DFT results

HfZrO4 (space group Pc), Ta on Hf's site next to interstitial H, net spin 0 μB at charge +2 and 1 μB at charge +1 by HISS (remark: one charge is never the lowest (negative U); the pair isn't bound at some charges; such values missed their lab check) → vertical emission energy if radiative (electron capture at charge +2) 0.52 eV, vertical photoionization energy (electron release from charge +1) 2.57 eV